First-principles data

SCAN0 gives YScAlN3 (yttrium scandium aluminum nitride) [P3m1, no. 156] (-0.8% uniaxial strain along [1-100]) a calculated band gap of 2.31 eV.
HSEsol gives NaLaAuSb [F-43m] a calculated band gap of 0.38 eV.
r2SCAN0 gives ZrSiC2 [P3m1, no. 156] (+2.4% biaxial strain in the (0001) plane, other dimensions held) a calculated band gap of 2.43 eV.
PBEsol gives CdIr2Ge2 (cadmium iridium germanide) [I4/mmm, no. 139] a calculated band gap of 0.00 eV.
PBE0 gives RbAuS2 (rubidium gold sulfide) [Pmmm, no. 47] (on the lattice of KAuS2) a calculated band gap of 2.03 eV.
HSE06 predicts that Ga2AlAs3 (gallium aluminum arsenide) [I-4m2, no. 119] has a calculated band gap of 1.77 eV.
SOGGA predicts that YSc2InN4 (yttrium scandium indium nitride) [P4/mmm, no. 123] (+2% biaxial strain in the (001) plane) (remark: doubtful: the gap is so narrow that the bands may be crossed or inverted) has a calculated band gap of 0.14 eV.
HSEsol predicts that Mg3Cd2S3Se2 [Imm2, no. 44] has a calculated band gap of 2.78 eV.